DFT results

process SnBrI₃(g) + e⁻ → SnI₃(g) + Br⁺(g) + 2e⁻
functional: r2SCAN-D4//ωB97X-D3(BJ)
remark: not checked against measurements
E_th (thermochemical, 0 K): 14.61 eV